First-principles data

* zinc-blende SiGe in F-43m, vacancy of Si next to interstitial H, an ordered alloy, charge 0, spin 1/2, about Cs symmetry: PBEsol on HSE06 geometries sum of Ge atomic spin populations 0.61 electrons, sum of H atomic spin populations 0.03 electrons, sum of Si atomic spin populations 0.36 electrons